r2SCANh run on orthorhombic Cu3Na2O4 (#62) (remark: the magnetic order is undecided) finished: net magnetic moment μ = 0.1 Bohr magnetons per atom
r2SCAN+rVV10 run on triclinic Ho2Te5O13 (#2) (remark: 4f moments left out) finished: net magnetic moment μ = 0.0 Bohr magnetons per atom